First-principles data

According to r2SCAN, Cl substituting for Cu at the Σ5 (310)[001] symmetric tilt grain boundary in θ-CuAl2 (substituting for Cu 1.1 Å from the boundary plane, one solute atom per 0.91 nm²) (remark: not checked against measurements; the solute relaxes over 1 Å off that site) has a bulk-to-segregation-site energy difference for the solute, substitutional in bulk CuAl₂ as reference (negative = exothermic segregation) of -0.62 eV.